## Y2IrSi2 [C2/m], (20-1) surface, ending in Y over YSi
DFT (r2SCAN) results
Y surface-atom displacement along the outward normal, referenced to the slab center: -0.03 Å

## monoclinic CoAlSi (001) [P2_1/m, monoclinic], top layer Al, then CoSi
DFT (r2SCAN) results
Al surface-atom displacement along the outward normal, referenced to the slab center: -0.07 Å

## rock-salt SnTe [Fm-3m], (110) surface, ending in SnTe over SnTe
r²SCAN+rVV10 results
Te surface-atom displacement along the outward normal, referenced to the slab center: -0.04 Å
Sn surface-atom displacement along the outward normal, referenced to the slab center: -0.16 Å

## rhombohedral Zr3ON (10-11) [R-3, rhombohedral], top layer Zr, then O
DFT (r2SCAN) results
Zr surface-atom displacement along the outward normal, referenced to the slab center: -0.19 Å

## monoclinic ordered CdSiAs1.5P0.5 (100) [C2, monoclinic], top layer a half layer of As, then CdSi
DFT (r2SCAN) results
As surface-atom displacement along the outward normal, referenced to the slab center: 0.15 Å

## triclinic LiSrP3O9 (001) [P-1, triclinic], top layer O, then P, O, O and 2 O
DFT (r2SCAN) results
O surface-atom displacement along the outward normal, referenced to the slab center: -0.14 Å

## cubic YMgCu4 (110) [F-43m, cubic], top layer a half layer of Cu, then YMgCu2
DFT (r2SCAN) results
Cu surface-atom displacement along the outward normal, referenced to the slab center: -0.28 Å

## hexagonal Y5Ir3 (10-12) [P6_3/mcm, hexagonal], top layer Ir, then Y
DFT (r2SCAN) results
Ir surface-atom displacement along the outward normal, referenced to the slab center: -0.65 Å

## orthorhombic Ca3AlSb3 (100) [Pnma, orthorhombic], top layer Sb, then Ca
r²SCAN+rVV10 results
Sb surface-atom displacement along the outward normal, referenced to the slab center: -0.01 Å

## tetragonal YCr2Si2 (001) [I4/mmm, tetragonal], top layer a half layer of Y, then Si
DFT (r2SCAN) results
Y surface-atom displacement along the outward normal, referenced to the slab center: -0.26 Å

## tetragonal GdRu2P2 (101) [I4/mmm, tetragonal], top layer P, then Ru
DFT (r2SCAN) results
P surface-atom displacement along the outward normal, referenced to the slab center: 0.04 Å

## La3C3Cl2 [P21/c], (100) surface, ending in Cl over Cl and La
DFT (r2SCAN) results
Cl surface-atom displacement along the outward normal, referenced to the slab center: -0.10 Å

## monoclinic C4H6O7Sr (001) [P2_1, monoclinic], top layer H (out of HO), then a half layer of O, H, Sr, a half layer of O, O (out of HO) and O
r²SCAN+rVV10 results
H surface-atom displacement along the outward normal, referenced to the slab center: 0.03 Å

## tetragonal CaFe2P2 (001) [I4/mmm, tetragonal], top layer a half layer of Ca, then P
DFT (r2SCAN) results
Ca surface-atom displacement along the outward normal, referenced to the slab center: -0.41 Å

## monoclinic LuBiO4 (110) [C2/c, monoclinic], top layer O, then Bi
DFT (r2SCAN) results
O surface-atom displacement along the outward normal, referenced to the slab center: -0.70 Å

## monoclinic ordered Cd0.5Zn0.5Te0.5Se0.5 (010) [Cc, monoclinic], top layer CdTe, then ZnSe
r²SCAN+rVV10 results
Cd surface-atom displacement along the outward normal, referenced to the slab center: -0.55 Å
Te surface-atom displacement along the outward normal, referenced to the slab center: 0.25 Å

## arsenopyrite-type RuSbS (100), top layer Sb, then Ru
DFT (r2SCAN) results
Sb surface-atom displacement along the outward normal, referenced to the slab center: -0.01 Å

## tetragonal TiNbN2 (100) [P4/mmm, tetragonal], top layer a half layer of NbN, then TiN
DFT (r2SCAN) results
Nb surface-atom displacement along the outward normal, referenced to the slab center: -0.29 Å
N surface-atom displacement along the outward normal, referenced to the slab center: -0.09 Å

## tetragonal Nd2BiN (001) [P4/nmm, tetragonal], top layer Nd, then Bi
r²SCAN+rVV10 results
Nd surface-atom displacement along the outward normal, referenced to the slab center: -0.05 Å

## orthorhombic Ba6Mn5O16 (001) [Cmce, orthorhombic], top layer a half layer of O, then Mn
r²SCAN+U results
O surface-atom displacement along the outward normal, referenced to the slab center: -0.31 Å

## Sc4RuPt3 [P4/mmm], (100) surface, ending in half a plane of Sc over RuPt3
DFT (r2SCAN) results
Sc surface-atom displacement along the outward normal, referenced to the slab center: -0.23 Å

## monoclinic TiVO4 (110) [C2/m, monoclinic], top layer O, then O and V
r²SCAN+U results
O surface-atom displacement along the outward normal, referenced to the slab center: 0.02 Å

## orthorhombic Sr2Au2Bi (041) [Cmmm, orthorhombic], top layer Au, then Sr2Bi
r²SCAN+rVV10 results
Au surface-atom displacement along the outward normal, referenced to the slab center: -0.11 Å

## Ti3GeC [Cmcm], (130) surface, ending in Ge over 3 Ti
DFT (r2SCAN) results
Ge surface-atom displacement along the outward normal, referenced to the slab center: 0.12 Å

## L21 Au2MnAl (110), top layer Au2MnAl, then Au2MnAl
DFT (r2SCAN) results
Au surface-atom displacement along the outward normal, referenced to the slab center: -0.02 Å
Mn surface-atom displacement along the outward normal, referenced to the slab center: 0.10 Å
Al surface-atom displacement along the outward normal, referenced to the slab center: -0.05 Å

## tetragonal Ca5Si3 (001) [I4/mcm, tetragonal], top layer a half layer of Si, then 2 Ca
DFT (r2SCAN) results
Si surface-atom displacement along the outward normal, referenced to the slab center: -0.61 Å

## rhombohedral MgTiN2 (11-26) [R-3m, rhombohedral], top layer N, then MgTi
DFT (r2SCAN) results
N surface-atom displacement along the outward normal, referenced to the slab center: -0.05 Å

## monoclinic La5Co2 (100) [C2/c, monoclinic], top layer La, then Co
DFT (r2SCAN) results
La surface-atom displacement along the outward normal, referenced to the slab center: -0.18 Å

## orthorhombic BaYCuTe3 (001) [Cmcm, orthorhombic], top layer a half layer of BaCuTe, then Te
r²SCAN+rVV10 results
Cu surface-atom displacement along the outward normal, referenced to the slab center: -0.54 Å
Ba surface-atom displacement along the outward normal, referenced to the slab center: -0.58 Å
Te surface-atom displacement along the outward normal, referenced to the slab center: 0.23 Å

## monoclinic Mg13Co (110) [C2/m, monoclinic], top layer Mg, then Mg, Mg and 2 Mg
DFT (r2SCAN) results
Mg surface-atom displacement along the outward normal, referenced to the slab center: 0.14 Å

## tetragonal SrRhGeN (001) [P4/nmm, tetragonal], top layer SrN, then Ge
DFT (r2SCAN) results
Sr surface-atom displacement along the outward normal, referenced to the slab center: -0.03 Å
N surface-atom displacement along the outward normal, referenced to the slab center: 0.00 Å

## anti-NiAs-type NbN (10-10), top layer Nb, then 2 N
DFT (r2SCAN) results
Nb surface-atom displacement along the outward normal, referenced to the slab center: -0.19 Å